Within rev-vdW-DF2, O_Ir in Ir(111) (site depth 2.2 Å) (structural relaxation displaces oxygen from the site) (remark: this method missed its lab check on pure metals) is found to have a substitution energy (O taken from gaseous H2O minus H2, Ir returned to solid Ir) of 3.72 eV and a segregation energy (from the like site 4.4 Å deep, negative if this site is favored) of -0.46 eV.
Within r²SCAN+rVV10, a freestanding ZrO2 membrane with (011) faces and 5 cation layers, derived from the polar oIII polymorph (Pca2_1) (uncapped clean surfaces, c-axis polar) (remark: not checked against measurements; includes the effect of the field from its faces' net charge; it may have no barrier to the lower form; only metastable) is found to have an excess energy per surface area (mean of both faces, relative to the crystal) of 1.938 J/m², an energy relative to the bulk monoclinic (P21/c) phase of 949.9 meV per cation and an energy above the lowest structure found for this film of 45 meV per cation.
Within a mean-field microkinetic model on RPBE//rev-vdW-DF2 (worse than guessing on published processes), IrAl-on-IrAl(110) thermal ALD (Al/Ir-terminated starting surface, Ir(CH2CHCH2)3 pulse then Al(C2H5)3 pulse) (doses: 10 Pa for 2 s then 100 Pa for 10 s, with 5 s purges) (remark: this model missed its lab check; the model has no sink for the precursor's carbon, so any that stays limits growth; no growth of IrAl, with solid C favoured; that may be false, as this functional puts deposition too far uphill) is found to have a net Al growth per cycle (400 °C) of 0.00 atoms/nm² and a net Ir growth per cycle (400 °C) of 0.00 atoms/nm².
the surface reaction SiFI_ads → SiF_ads + I_ads on NiSi(010) terminated by both Ni and Si atoms (axis convention b < a < c) was studied in optB88-vdW//rev-vdW-DF2 (remark: the same calculation in rev-vdW-DF2 missed its lab check), where its activation barrier from the adsorbed reactant equals 0.24 eV.